First-principles data

Within r2SCAN+rVV10, chalcopyrite Ga0.5Al0.5As is found to have a shear modulus of 46 GPa and a Young's modulus of 115 GPa.